Computed values

We ran r²SCAN+U on LaCrO4 [P21/c] (remark: the magnetic order is undecided) and found that its largest atomic magnetic moment is 0.77 μ_B, its μ_0M_s is 0.14 T and its E(lowest non-FM order) − E(FM) is 2 meV per magnetic atom.